Simulation summary

Q: What does r2SCAN give for cubic Cs2Pb2O3 (I2_13, cubic) (temperature: 300)?
A: The lattice thermal conductivity along c at 300 K by the Boltzmann equation in r2SCAN is 0.83 W/(m K).